First-principles data

| compound | system | functional | shortest I–F bond length (central atom to ligand) [Å] | largest I–F separation between centre and ligand [Å] | minimum F-I-F angle [°] | largest F–I–F bond angle [°] |
|---|---|---|---|---|---|---|
| gaseous IF5 | name: iodine pentafluoride | ωB97X-D3(BJ) | 1.824 | 1.881 | 83 | 165 |